compound & space group & case & method & result \\
\hline
cubic SnNiRe & P-43m & - & SCAN & magnetic moment 0.17 μB per atom \\
HfW2O8 & P-3m1 & - & r2SCAN+D3(BJ) & elastic tensor component C$_{11}$ 112.3 GPa; elastic tensor component C$_{12}$ 93.63 GPa; elastic tensor component C$_{13}$ 27.45 GPa; elastic tensor component C$_{33}$ 16.64 GPa; elastic tensor component C$_{44}$ 2.12 GPa \\
trigonal RhBaO$_6$Cl & P312 & - & hybrid DFT (HSE06) & computed E$_g$ 2.33 eV \\
cubic Co$_4$IrTi & F-43m & - & WC & DOS within ~0.2 eV of E$_F$ 1.251 states/eV per atom; spin polarisation of the electronic states near the Fermi level -57.01 %; highest spin magnetic moment among all atomic sites 1.476 μB \\
tetragonal AgSe & I4/m & -1.2% uniaxial strain along [001] & DFT (r2SCAN) & unit cell dimension a 8.758 Å; unit-cell edge length c 5.166 Å; density ρ 6.264 g/cm³; mean nearest-neighbor separation 2.550 Å; minimum first-shell distance around Ag 2.550 Å; d$_{max}$ from Ag to its first coordination shell 2.641 Å \\
tetragonal GaZn$_2$LiS$_4$ & I-42m & -1.6% biaxial strain in the (100) plane & hybrid DFT (HSE06) & computed E$_g$ 3.75 eV \\
orthorhombic Al$_4$CO$_4$ & Cmc2$_1$ & +1.5% uniaxial strain along [001], other dimensions held & r2SCAN+D4 & electron effective mass 0.39 m_e \\
rhombohedral Ga$_5$InB$_2$Sb$_8$ & R3m & - & DFT (r2SCAN) & volume 26.9 Å3/atom \\
Pt5Zn3 & Cmmm & - & MACE-MPA-0 (machine-learned potential) & lowest optical phonon frequency at Γ (imaginary shown as negative) 50.02 cm-1 \\
monoclinic HfZnLaAs$_3$ & P2$_1$/m & +1.2% uniaxial strain along [001] & DFT (r2SCAN) & volume 23.1 Å3/atom \\
tetragonal La$_5$CSe$_4$ & I4 & - & DFT (PBEsol) & volume 26.1 Å3/atom \\
Ti4CN & Cmmm & - & MACE-MPA-0 (machine-learned potential) & formation enthalpy -1.02 eV per atom \\
trigonal VWTa$_2$Te$_8$ & P3m1 & - & hybrid DFT (HSE06) & highest spin magnetic moment among all atomic sites 1.500 μB \\
KTlCa2Br6 & R3 & - & DFT (r2SCAN) & E$_{onset}$ (α = 10 μm⁻¹) 4.971 eV; reflectance (589 nm) 9.140 %; index of refraction at 589 nm 1.867; extinction coefficient at 589 nm 0.000; index of refraction at 193 nm 2.073; extinction coefficient at 193 nm 1.159 \\
monoclinic Cd$_4$GeSiO$_8$ & P2/m & - & DD-RSH-CAM & computed E$_g$ 3.25 eV \\
tetragonal AlCd$_3$Pd$_4$ & I4/mmm & - & DFT (r2SCAN) & density ρ 10.07 g/cm³; mean nearest-neighbor separation 2.742 Å; unit cell dimension a 4.292 Å; unit-cell edge length c 14.14 Å; average Cd-site bond length (14 nearest neighbors) 2.976 Å \\